Crystal	Case	Method	Remark	Result
single Sc atom on unsupported graphene with a six-carbon hole (one ring) functionalized with F, one per rim atom on all 6 rim atoms	relaxed adsorption geometry	r2SCAN+rVV10	this method missed its lab check	distance from the sheet's mid-plane 1.85 Å
one Ca atom on free-standing monolayer 1H-MoSe2 with one Mo vacancy	where it lands	r2SCAN+rVV10	this method missed its lab check	distance from the sheet's mid-plane 3.20 Å
one Sr atom on free-standing monolayer 1H-NbS2 with two S vacancies, one in each face and as close as they can be	at the transition state for passing through	rev-vdW-DF2	-	distance from the sheet's mid-plane 0.02 Å; QB(Sr) 1.29 e; site-projected moment of Sr (Hirshfeld scheme) 0.00 Bohr magnetons; total spin magnetic moment 0.0 Bohr magnetons; minimum Sr–S separation 2.77 Å; minimum Sr–Nb separation 3.12 Å
one F atom on free-standing monolayer 1H-MoS2 with two S vacancies, one in each face and as close as they can be	where it lands	r2SCAN+rVV10	-	distance from the midplane of the sheet 1.32 Å; Bader effective charge of F -0.70 e; magnetic moment in the PAW sphere of F 0.00 Bohr magnetons; minimum guest-to-sheet fluorine–molybdenum distance r_min 2.17 Å; maximum displacement magnitude u_max among sheet atoms 0.16 Å; net magnetic moment 1 Bohr magnetons
Sr adatom on freestanding 1H-MoS₂ (monolayer) with a triple S-column vacancy around one ring	at the saddle point for penetration through the sheet	r2SCAN+rVV10	-	distance from the sheet's mid-plane 0.01 Å; QB(Sr) 1.15 e; site-projected moment of Sr (Hirshfeld scheme) 0.07 Bohr magnetons; total spin magnetic moment 0.0 Bohr magnetons; minimum Sr–Mo separation 2.49 Å; minimum Sr–S separation 2.91 Å
one H atom on free-standing monolayer h-BN, four-atom hole around one N (that N and its three neighbours removed)	at the landing position	r2SCAN+rVV10	bonds of the sheet break open	distance from the midplane of the sheet 0.11 Å; Bader effective charge of H 0.47 e; magnetic moment in the PAW sphere of H 0.01 Bohr magnetons; minimum guest-to-sheet hydrogen–nitrogen distance r_min 1.02 Å; maximum displacement magnitude u_max among sheet atoms 0.54 Å; net magnetic moment 1 Bohr magnetons
one scandium atom on an unsupported, defect-free monolayer of 1T-HfS₂	at the saddle point for penetration through the sheet	r2SCAN+rVV10	-	distance from the sheet's mid-plane 0.71 Å; QB(Sc) 1.59 e; minimum Sc–S separation 2.46 Å; minimum Sc–Hf separation 2.72 Å; E_def(sheet) 4.92 eV
lone yttrium atom on a free-standing one-layer 1T-HfSe₂ membrane with two Se vacancies, one in each face and as near each other as possible	at the saddle point for penetration through the sheet	r2SCAN+rVV10	-	distance from the sheet's mid-plane 0.80 Å; QB(Y) 1.67 e; minimum Y–Se separation 2.69 Å; minimum Y–Hf separation 3.29 Å; E_def(sheet) 2.12 eV
one Kr atom on free-standing monolayer h-BN with a 13-atom hole (the three rings about one B) whose 9 rim atoms each carry one H	physically adsorbed	r2SCAN+rVV10	-	distance from the midplane of the sheet 1.13 Å; lateral distance from the defect center 0.14 Å; Bader effective charge of Kr 0.01 e; minimum guest-to-sheet krypton–hydrogen distance r_min 3.12 Å; maximum displacement magnitude u_max among sheet atoms 0.09 Å; net magnetic moment 0.00 Bohr magnetons
Pb adatom on freestanding 1H-MoS₂ (monolayer) with one Mo atom substituted by Re	at the saddle point for penetration through the sheet	r2SCAN+rVV10	-	distance from the sheet's mid-plane 0.70 Å; QB(Pb) 0.77 e; site-projected moment of Pb (Hirshfeld scheme) 0.02 Bohr magnetons; total spin magnetic moment 1 Bohr magnetons; minimum Pb–S separation 2.32 Å; minimum Pb–Re separation 2.48 Å